When the (110) gallium surface (Cmcm) (10.5 Å slab) is calculated with SOGGA, the E_vac − E_F is 4.2 eV. When Ga (orthorhombic, Cmce) is measured, the work function is 4.2 eV.

We ran HISS on ZrNb3C3 (R3m) and found that its calculated E_gap is 0.0 eV.